First-principles data

orthorhombic Eu2OI2 (Ibam), fluorine incorporated on the oxygen sublattice, 1-in-6 replacement
functional: GGA-PBEsol
computed electronic gap between occupied and empty levels: 0.000 eV

trigonal Ge11Si (P31m), neutral germanium-site vacancy (site 2 of 5), 72-atom supercell
functional: AM05
computed electronic gap between occupied and empty levels: 0.000 eV

orthorhombic GaAl5PAs5 (Pmm2), neutral aluminum on the arsenic site (site 5 of 5), 24-atom supercell
functional: GGA-PBEsol
remark: doubtful: the moment doesn't fit the electron count, so bands are partly filled on this k-mesh
computed electronic gap between occupied and empty levels: 0.000 eV

monoclinic GdTaO4 (P2/c), cobalt incorporated on the tantalum sublattice, 1-in-4 replacement
functional: HSE
computed electronic gap between occupied and empty levels: 2.000 eV
total magnetic moment per cell: 30 μ_B
largest local spin magnetic moment μ_spin: 6.936 μ_B

orthorhombic HfTiSe4 (Imma), neutral fluorine interstitial, 24-atom supercell
functional: r²SCAN+rVV10
computed electronic gap between occupied and empty levels: 0.000 eV

orthorhombic HfCoP (Pnma)
functional: rev-vdW-DF2
computed electronic gap between occupied and empty levels: 0.000 eV

cubic Cu3N, niobium incorporated on the copper sublattice, 1-in-24 replacement
functional: HSE
remark: doubtful: the run may have ended in a false, metastable or unconverged electronic or spin state
computed electronic gap between occupied and empty levels: 0.000 eV

Sn4PtS8Se2 (P3m1), Sb substituting for Sn (site 2 of 4), 25% Sb
functional: SG4
computed electronic gap between occupied and empty levels: 0.000 eV

triclinic Cd4HgS4Se (P1), arsenic incorporated on the sulfur sublattice (site 4 of 4), 1-in-12 replacement
functional: HSE
remark: doubtful: a missing or small moment may come from starting with too little spin, or none
computed electronic gap between occupied and empty levels: 0.000 eV

chalcopyrite AgAlS2, rhodium incorporated on the aluminum sublattice, 1-in-8 replacement
functional: HISS
computed electronic gap between occupied and empty levels: 0.000 eV
total magnetic moment per cell: 2 μ_B
largest local spin magnetic moment μ_spin: 1.516 μ_B

α-PbO2-type GeO2, vanadium incorporated on the germanium sublattice, 1-in-8 replacement
functional: PBEsol+U
computed electronic gap between occupied and empty levels: 1.552 eV

β-MgMoO4, bismuth incorporated on the molybdenum sublattice (site 1 of 2), 1-in-4 replacement
functional: DD-RSH-CAM
computed electronic gap between occupied and empty levels: 3.238 eV
total magnetic moment per cell: 1 μ_B
largest local spin magnetic moment μ_spin: 0.574 μ_B

monoclinic Zr2S3Te (C2/m), arsenic incorporated on the sulfur sublattice (site 2 of 3), 1-in-18 replacement
functional: r²SCAN+rVV10
computed electronic gap between occupied and empty levels: 0.000 eV

rhombohedral NaAg2BiBr6 (R3), calcium incorporated on the sodium sublattice, 1-in-4 replacement
functional: HSE
remark: doubtful: the cell's symmetry or starting geometry may have kept it from a lower structure
computed electronic gap between occupied and empty levels: 0.000 eV

orthorhombic In3Ga5Sb8 (Pmm2)
functional: SG4
computed electronic gap between occupied and empty levels: 0.065 eV

Al4NP3 (Amm2), neutral Al vacancy (next to 4 P), 32-atom cell
functional: HSE
computed electronic gap between occupied and empty levels: 0.000 eV